Compound  Space group  Functional  Convex hull distance ΔE$_{hull}$ [meV atom⁻¹]  Energy of cohesion [eV atom⁻¹]  Theoretical density [g/cc]
LiRuF6  R-3  r2SCAN meta-GGA  0.0  3.98  3.74